substitutional defect Sb_S in an unsupported 2H-MoS2 sheet one monolayer thick
functional: r2SCAN+rVV10
remark: not checked against measurements
neutral defect formation energy (solid antimony and α-sulfur references): 2.55 eV

In on W's site in free-standing monolayer 2H-WSe2
functional: r2SCAN+rVV10
remark: not checked against measurements
formation energy when neutral (from solid In and bcc W): 3.81 eV

adatom of O on free-standing monolayer WS2 (2H) under 2% biaxial compression
functional: r2SCAN+rVV10
remark: not checked against measurements
E_f(q = 0), O2 gas reference: -0.39 eV

coplanar Mo_Te–V_Te defect pair in 2D 2H-MoTe2 (free-standing monolayer)
functional: HSE06
remark: the same atoms are lower as another defect; not checked against measurements
formation energy when neutral (from bcc Mo and solid Te): 6.14 eV
neutral-state formation energy at the Mo-rich chemical potential limit: 5.14 eV
neutral-state formation energy at the Te-rich chemical potential limit: 7.14 eV

Sn vacancy in free-standing puckered monolayer SnSe
functional: HSE06
remark: not checked against measurements
E_form of the neutral defect relative to bulk α-Sn: 1.23 eV
neutral-state formation energy at the Sn-rich chemical potential limit: 1.23 eV
neutral-state formation energy at the Se-rich chemical potential limit: 0.44 eV

substitutional defect Cr_Se in an unsupported 2H-MoSe2 sheet one monolayer thick
functional: rev-vdW-DF2
remark: not checked against measurements
formation energy when neutral (from bcc Cr and solid Se): 4.08 eV

adatom of S on the S face on free-standing monolayer WSSe (Janus 2H)
functional: rev-vdW-DF2
remark: not checked against measurements
E_form of the neutral defect relative to bulk α-S: 1.18 eV

O on Te's site in free-standing monolayer GaTe
functional: rev-vdW-DF2
remark: a lower bound, as the guest's own compounds aren't counted; not checked against measurements
defect formation energy in the neutral charge state, Ga-rich limit, O2 gas as the O reservoir: -2.15 eV
defect formation energy in the neutral charge state, Te-rich limit, O2 gas as the O reservoir: -1.57 eV

free-standing hexagonal BN monolayer with one N atom replaced by Cl
functional: HSE06
remark: depends on the cell's size; a lower bound, as the guest's own compounds aren't counted; not checked against measurements
defect formation energy in the neutral charge state, B-rich limit, Cl2 gas as the Cl reservoir: 2.06 eV
defect formation energy in the neutral charge state, N-rich limit, Cl2 gas as the Cl reservoir: 4.73 eV

vacancy of As in free-standing monolayer arsenene (buckled honeycomb)
functional: rev-vdW-DF2
remark: depends on the cell's size; not checked against measurements
neutral defect formation energy relative to bulk As: 1.78 eV
formation energy when neutral (with As from the monolayer itself): 1.90 eV

W_Hf in free-standing monolayer 1T-HfS2
functional: HSE06
remark: not checked against measurements
formation energy when neutral (from bcc W and hcp Hf): 4.49 eV

P_S in free-standing monolayer 1T-SnS2
functional: rev-vdW-DF2
remark: not checked against measurements
formation energy when neutral (from black P and α-S): 2.24 eV

Cr_Mo in free-standing monolayer MoSi2N4
functional: r2SCAN+rVV10
remark: not checked against measurements
formation energy of the neutral defect, referenced to bcc Cr and bcc Mo: 1.06 eV

O on S's site in free-standing monolayer PdS2 (pentagonal)
functional: HSE06
remark: a hybrid suits the metal reservoir poorly; a lower bound, as the guest's own compounds aren't counted; not checked against measurements
defect formation energy in the neutral charge state, S-rich limit, O2 gas as the O reservoir: 0.05 eV
defect formation energy in the neutral charge state, Pd-rich limit, O2 gas as the O reservoir: -0.59 eV

O_P point defect in unsupported 1L black phosphorus
functional: r2SCAN+rVV10
remark: not checked against measurements
formation energy when neutral (from O2 gas and black P): -0.82 eV
formation energy when neutral (with P from the monolayer itself and the rest from the elements): -0.73 eV

Ru_Pt in free-standing monolayer 1T-PtSe2
functional: HSE06
remark: a hybrid suits the metal reservoir poorly; not checked against measurements
formation energy when neutral (from hcp Ru and fcc Pt): 1.18 eV

Ge on Ga's site in free-standing monolayer GaS
functional: r2SCAN+rVV10
remark: not checked against measurements
formation energy when neutral (from diamond-structure Ge and solid Ga): 2.20 eV

Sb_Sn in free-standing monolayer SnO
functional: r2SCAN+rVV10
remark: not checked against measurements
neutral defect formation energy (solid antimony and α-tin references): 1.83 eV

Te_Se in free-standing monolayer InSe
functional: rev-vdW-DF2
remark: a lower bound, as the guest's own compounds aren't counted; not checked against measurements
formation energy of the neutral defect (In-rich, Te from solid Te): -0.46 eV
formation energy of the neutral defect (Se-rich, Te from solid Te): 0.43 eV

F adatom on a freestanding 1T-phase ZrSe2 monolayer
functional: HSE06
remark: depends on the cell's size; not checked against measurements
E_f(q = 0), F2 gas reference: -1.91 eV

Sn replacing one Ge atom in isolated 1L puckered GeSe
functional: rev-vdW-DF2
remark: not checked against measurements
formation energy when neutral (from α-Sn and diamond-structure Ge): -0.35 eV

O2 on Se's site in free-standing monolayer PdSe2 (pentagonal)
functional: r2SCAN+rVV10
remark: a lower bound, as the guest's own compounds aren't counted; not checked against measurements
defect formation energy in the neutral charge state, Se-rich limit, O2 gas as the O reservoir: -0.60 eV
defect formation energy in the neutral charge state, Pd-rich limit, O2 gas as the O reservoir: -0.86 eV

Cl on S's site in free-standing monolayer SnS (puckered)
functional: rev-vdW-DF2
remark: depends on the cell's size; a carrier spreads over the cell; a lower bound, as the guest's own compounds aren't counted; not checked against measurements
defect formation energy in the neutral charge state, Sn-rich limit, Cl2 gas as the Cl reservoir: -0.63 eV
defect formation energy in the neutral charge state, S-rich limit, Cl2 gas as the Cl reservoir: 0.20 eV